Within PBEsol ΔSCF on r²SCAN geometries, a defect pair of a vacancy on the O sublattice and a Si-on-Hf antisite in zircon-type hafnium silicate (charge -2, atom: Hf with 7 O at 2.03 to 2.34 Å, 2.2 Å from the defect) (remark: such values missed their lab check, which had only other elements; the frozen core may make Hf's shifts 10 to 20% too large) is found to have a core-level Hf 4f binding-energy shift (relative to the perfect crystal) of -1.17 eV.